Calculated properties

rev-vdW-DF2 run on Ru(0001): BHOC(CH3)(CHC(CH3)(O))* -> BOC(CH3)(CHC(CH3)(O))* + H* (remark: this method missed its lab check) finished: transition-state energy relative to the adsorbed reactant = 0.33 eV